Calculated properties

melt-quenched amorphous InGaZnO4 (quench rate 270 K/ps), Ga atom (neighbours O at 1.83, 1.85 and 1.86 Å; H at 1.64 Å; nearest metal Zn at 2.83 Å; 1.64 Å from the defect) at an O vacancy holding two H (charge 0; as two H on metals; the missing O was bonded to 2 In, 1 Ga and 1 Zn; nearest metals Ga at 1.8 Å, In at 2.2 Å, In at 2.3 Å, Zn at 2.3 Å and In at 3.6 Å) by HSE06 on r2SCAN geometries (remark: such values missed their lab check; a learned potential made the glass) -> C_Q(⁷¹Ga) 14.8 MHz, electric field gradient asymmetry parameter 0.66